Calculated properties

* PbUO$_4$ (Pbcm): DD-r2SCANH with spin-orbit coupling bandgap difference (lowest direct − fundamental, DD-r2SCANH) 0.05 eV